Calculated properties

When RuO4 adsorbed on OH-terminated amorphous HfO$_2$ (6.7 OH nm⁻²) (1.19 nm² surface unit cell) is calculated with r²SCAN+rVV10 (remark: not checked against measurements; a structure isn't fully relaxed; one patch of a glass that a learned potential made), the energy change on adsorption of the intact molecule (negative if bound) is -0.91 eV.

We ran r²SCAN+rVV10 on a 4-atom Al cluster on bare α-Al2O3(0001) (unreacted with the surface) (remark: this method missed its lab check; the flat form isn't level) and found that its energy of the heaped or upright form less the flat-lying form is -0.46 eV.

When the reaction Ta((CH3)3CNH)(NH3)* → Ta(NH3)* + (CH3)3CNH* on N-terminated ε-TaN(10-11) is calculated with RPBE//rev-vdW-DF2, the reaction barrier measured from the adsorbed reactant is 0.89 eV.

We ran LAK on r²SCAN geometries on an O vacancy (charge +1; the missing O was bonded to 2 Ga and 1 Zn; nearest metals Ga at 1.5 Å, Zn at 2.3 Å, Ga at 2.4 Å, Ga at 3.0 Å and Ga at 3.1 Å) in a-GaZnO (Ga:Zn = 2:1) (remark: not checked against measurements; a learned potential made the glass; this form is never the stable one in HSE06) and found that its overall ESR hyperfine broadening from In, Ga and H nuclei (standard deviation σ) is 130.0 mT, its RMS field spread σ$_B$ of the whole In, Ga and H EPR hyperfine pattern about its center of gravity (largest single-nucleus contribution excluded) is 3.1 mT and its spin participation ratio (as a fraction of a cell of about 170 atoms) is 0.030.

When MoOCl4 adsorbed on a full inhibitor layer of acetylacetone (enol) (bound by Hacac → C5H7O2* + ½ H2; 2.7 per nm²), less one molecule per cell, on W(110) (clean surface) (1.48 nm² slab cell, gas phase at 10 Pa) is calculated with transition-state theory on optB88-vdW//r²SCAN+rVV10 (remark: not checked against measurements; with estimated vibrations), the log10(θ) at adsorption-desorption equilibrium for the intact molecule, 400 °C, reactions ignored is 0.0.

We ran PBE0-D3(BJ)//ωB97X-D3(BJ) on the electron-attachment-induced cleavage of vapor-phase ReO$_2$F$_2$ into neutral ReO$_2$F and the atomic fluorine anion (remark: not checked against measurements) and found that its thermochemical onset at 0 K is 1.05 eV.

When a C atom (bonded to H and 2 C, and to Si of the surface; one of 2 alike) of intact adsorbed pyridine on bare β-Si3N4(0001) (coverage 0.67 per nm²) is calculated with r²SCAN on r²SCAN+rVV10 geometries (remark: the surface is metastable, as it has a lower form), the Q$_{Bader}$ of C (ground state) is -0.67 e, the net Bader charge of the core-ionized carbon atom, core-hole charge included is -1.33 e, the screening electrons gained by the adsorbate with the core hole (Bader count, which overstates charge transfer) is 0.49 and the spread of initial-state C 1s binding-energy shifts over like sites (maximum minus minimum) is 0.30 eV.

When the first intermediate in the aqueous cleavage of the Ge-O bond of Ge(OH)F2-OGe(OH)3 (a cluster model of GeO2) by water (3 further explicit waters, in pure water, associative path; at this point: adduct) is calculated with ωB97M-V/SMD//B3LYP-D4, the Wiberg bond index of the Ge–O bond to the leaving group is 0.74, the intrinsic atomic orbital partial charge on the central germanium atom is 1.84 e and the intrinsic atomic orbital (IAO) charge of the departing oxygen is -0.94 e.

When Nb on the In site in InP is calculated with HSE06, the nearest-neighbour Nb–P distance, charge state +2 is 2.39 angstrom, the displacement of Nb from the lattice site in charge state +2 is 0.07 angstrom, the nearest-neighbour Nb–P distance, charge state 0 is 2.47 angstrom and the displacement of Nb from the lattice site in charge state 0 is 0.05 angstrom.

We ran transition-state theory on r²SCAN-D4//PBE0-D3(BJ) on the gas-phase reaction WEt5 → WHEt4 + C2H4 (remark: not checked against measurements; the saddle lies below the separated products) and found that its log10 of the high-pressure-limit rate constant in s⁻¹ at 200 °C is 2.7, its log10 of the high-pressure-limit rate constant in s⁻¹ at 300 °C is 4.5 and its log10 of the high-pressure-limit rate constant in s⁻¹ at 400 °C is 5.8.

We ran r²SCAN+rVV10 on the etch step *Au + *Cl → AuCl(g) (the Au is an adatom, and takes Cl from the terrace) on Au(111) with 0.9×10¹⁴ Cl/cm² on its terrace (surface unit cell of 1.16 nm²) (remark: not checked against measurements) and found that its ΔE$_{rxn}$ (to separated products) is 2.55 eV, its reaction energy to the adsorbed products, before desorption is -0.21 eV and its E$_{des}$ of the gaseous product is 2.76 eV.

When a near-interface Ge dangling bond backed by three Ge, GeO$_2$ on Ge(001) (1.5 Å into the Ge from interface 2, total charge 0, reaction: Ge-H → bare Ge + H in a nearby bond) is calculated with r²SCAN (remark: one path at one site in one model; not checked against measurements), the forward energy barrier is 1.95 eV, the activation energy of the reverse reaction is 0.64 eV and the E$_{FS}$ − E$_{IS}$ is 1.31 eV.

When SnO$_2$ (P42/mnm) heavily doped with Nb to 1.1×10²¹ cm⁻³ (4.17% substitution of Sn) (regularly spaced neutral dopants, constrained to the pristine r2SCAN cell) is calculated with r²SCAN (remark: not checked against measurements; dopant states pin the Fermi level, so the carrier count is an estimate), the Δ$_{SOC}$(E$_F$ − E$_C$) for the undoped host with rigid bands at the same electron concentration n is -0.001 eV.

We ran RPBE ΔSCF on r²SCAN+rVV10 geometries on a C atom (in C2H5Zn; bonded to 2 H, C and Zn) of the adsorbed product of the step ZnEt2 → ZnEt* + Et* on bare Ru(0001) (coverage 0.99 per nm²) (remark: not checked against measurements; the product may have lower forms; a charge-transfer final state, so the main line may lie higher) and found that its core-level C 1s binding-energy shift (relative to C bonded to 2 H, C and Zn in gaseous ZnEt2, after adding the adsorbate-free surface's work function) is -1.51 eV.

When an isolated Mn adatom on H-passivated Si(111) with one H per top-layer Si atom is calculated with PBEsol (remark: the same calculation in r2SCAN+rVV10 missed its lab check on barriers; the adatom is metastable, as it's lower once it enters or rearranges the surface), the hopping barrier along the easiest diffusion direction is 0.349 eV.

When gaseous NbBr2⁺ (triplet, cation of: niobium dibromide) is calculated with B2GP-PLYP-D3(BJ)//ωB97X-D3(BJ) (remark: the singlet is spin-contaminated, so the true gap is probably about twice this), the electronic energy of the singlet state with respect to the triplet state is 0.32 eV.

When SiH3(NMe2) adsorbed on Si0.5Ge0.5(100)-(2×1), with one Cl on each dimer atom (molecular adsorbate, areal density 0.82 nm⁻²) is calculated with HSE06-D3//r²SCAN+rVV10 (remark: not checked against measurements; one random arrangement of the alloy), the adsorption energy, negative when adsorption is favourable is -0.36 eV.

We ran LAK + Boltzmann transport with a constant mean free path on NiAs-type SnCu (P6$_3$/mmc, no. 194) (relaxed using the r2SCAN functional) (remark: not checked against measurements) and found that its transverse Lorentz-force magnetoresistance Δρ/ρ (mean over three axes, B × MFP = 100 T nm) is 0.99 %, its transverse Lorentz-force magnetoresistance Δρ/ρ (mean over three axes, B × MFP = 1000 T nm) is 30 %, its orbital LMR at B × MFP = 100 T nm (mean of three axes) is 0.50 % and its orbital LMR at B × MFP = 1000 T nm (mean of three axes) is 14 %.

When gaseous SnCp2⁺ (doublet, rearranged, cation of: bis(cyclopentadienyl)tin) is calculated with ωB97X-D3(BJ), the shortest Sn–C distance is 2.406 angstrom.

We ran HSE06 on r²SCAN+rVV10 geometries on 6.25 cat.% Al + 3.12 cat.% Ce co-doped tetragonal HfO$_2$ (P42/nmc) with compensating O vacancies on 1.56% of O sites (0 GPa, Hf$_{29}$Al$_2$CeO$_{63}$ quasirandom supercell, single configuration) (remark: not checked against measurements; the tetragonal cell is distorted, and is tetragonal only on average) and found that its highest occupied level relative to that of the polar Pca2_1 phase, aligned at the anions is -0.14 eV and its conduction-band offset relative to the polar Pca21 phase (anion-aligned) is 0.40 eV.

We ran r²SCAN on C49 HfSi$_2$ (Cmcm, no. 63) (remark: not checked against measurements) and found that its ρ₀λ product along a (constant mean free path approximation) is 20.2 ×10⁻¹⁶ Ω m², its ρλ along the b axis at constant λ is 40.4 ×10⁻¹⁶ Ω m², its ρ₀λ product along c (constant mean free path approximation) is 16.5 ×10⁻¹⁶ Ω m² and its direction-averaged ρ₀λ product (constant mean free path approximation) is 22.3 ×10⁻¹⁶ Ω m².

We ran scalar-relativistic ωB97M-V on an isolated pair of neutral As and Kr atoms (lowest electronic state found, classical scattering by the repulsive part of the potential, by centre-of-mass energy) (remark: not checked against measurements) and found that its momentum-transport cross section for collisions at 100 eV is 4.46 Å², its momentum-transport cross section for collisions at 300 eV is 2.67 Å², its momentum-transport cross section for collisions at 1000 eV is 1.43 Å² and its momentum-transport cross section for collisions at 3000 eV is 0.750 Å².

We ran r²SCAN+rVV10 on the reaction Ni(PF3)* + 2 Cl* → Ni vacancy + NiCl2(PF3)(g) at a top Ni atom (originally bonded to 5 Cl) on NiCl$_2$(10$\bar{1}$4) facet (surface unit cell of 1.44 nm²) (remark: not checked against measurements; another spin state is close in energy) and found that its energy change on desorption of the etch product is 3.43 eV.

When a Pca2_1 Hf$_{0.5}$Zr$_{0.5}$O$_2$ (111) slab in vacuum (2 cation layers) (polar axis along c, alternating Hf and Zr planes, 4 H$_2$O adsorbed per 45 Å² surface cell on each side) is calculated with one-shot HSE06 on r²SCAN+rVV10 orbitals and geometries (remark: the same calculation in r2SCAN+rVV10 missed its lab check; includes the effect of the field from its faces' net charge), the [E(slab + n H$_2$O) − E(bare slab) − n E(H$_2$O)]/n is -0.971 eV.

When gaseous InI3, the monomer of In2I6 (from the crystal with space group P21/c, 2 formula units per primitive cell, hypothetical packing copied from the Ga analogue) is calculated with rev-vdW-DF2, the permanent dipole moment is 0.01 D and the lowest normal-mode frequency (harmonic) is 43 cm⁻¹.

We ran ωB97M-V/SMD//B3LYP-D4 on the aqueous reaction with reactants H$_2$O and GeH$_4$ and products H$_2$ and GeH$_3$(OH) (pure water as a continuum only, non-dissociated solutes at 1 mol/L) (remark: checked against only a few measurements) and found that its Gibbs free energy of reaction at 25 °C is 1.5 kJ mol⁻¹ and its electronic energy difference ΔE$_{el}$ (products minus reactants) is 14.8 kJ mol⁻¹.

We ran ωB97M-V//PBE0-D3(BJ) on the gas-phase reaction MgCl(SH) → MgCl + SH (remark: not checked against measurements) and found that its bond dissociation enthalpy (BDE) at 298 K is 351.9 kJ mol⁻¹, its reaction free energy at 298 K and 1 bar is 314 kJ mol⁻¹, its reaction free energy at 500 K and 1 bar is 287 kJ mol⁻¹ and its reaction free energy at 700 K and 1 bar is 260 kJ mol⁻¹.

When the gas-phase ion-pair formation e⁻ + TiMe2 → TiMe⁺ + CH3⁻ + e⁻ is calculated with ωB97M-V//ωB97X-D3(BJ) (remark: not checked against measurements), the thermochemical onset at 0 K is 8.93 eV.

We ran r²SCAN+rVV10 on antipolar orthorhombic (Pbca) HfO2 with Al on 6.25% of the cation sites and compensating vacancies on 1.56% of the O sites (clamped to the polar phase's (001) plane at +1% biaxial strain, in its own lowest orientation, one quasi-random Hf30Al2O63 cell) and found that its cell volume normalised by the number of cation sites is 32.86 Å³ and its half the trace of the in-plane stress tensor (tensile positive) is 4.4 GPa.

We ran optB88-vdW//r²SCAN+rVV10 on MoO2Cl2 adsorbed on a full inhibitor layer of (dimethylamino)trimethylsilane (bound by SiMe3(NMe2) + H* → SiC3H9* + C2H7N; 2.7 per nm²), less one molecule per cell, on amorphous WO3 with 4.1 OH per nm² (a model of tungsten's native oxide) (1.46 nm² cell) (remark: not checked against measurements; one patch of a glass that a learned potential made) and found that its energy change on adsorption of the intact molecule (negative if bound) is -0.82 eV.

When GaN (P63mc) with Se on 6.25% of the N sites (2.7×10²¹ cm⁻³) (periodic array of neutral dopants, at the undoped r2SCAN lattice, no spin-orbit coupling) is calculated with LAK on r²SCAN geometries (remark: not checked against measurements; its carriers are neither clearly free nor bound), the doping-induced shift of the lowest VBM-derived level is -0.359 eV, the spectral weight carried by the lowest component of the split valence band maximum is 34 %, the dopant-induced energy shift of the second-lowest-lying state split from the valence-band edge is 0.234 eV and the second-lowest-sublevel spectral weight of the split valence band edge E$_v$ is 60 %.

When Al (Fm$\bar{3}$m, no. 225) ([111] compression with full transverse and shear relaxation) is calculated with r²SCAN, the transverse strain along [1$\bar{1}$0] at 12% compressive strain is 5.7 %.